Q: What does r²SCAN give for Zn$_2$MgLa (Fm$\bar{3}$m, No. 225)?
A: The density of states at the Fermi level is 0.39 per eV per atom.